At the r²SCAN level, Rb2Mg3F8 (C2/m, monoclinic) shows an electric field gradient Vzz at Rb of -8.59 ×10²¹ V/m², a quadrupole asymmetry parameter for rubidium of 0.35, a magnitude of the Rb quadrupole coupling constant of 27.7 MHz and a maximum rubidium nuclear quadrupole resonance (NQR) frequency of 14.1 MHz.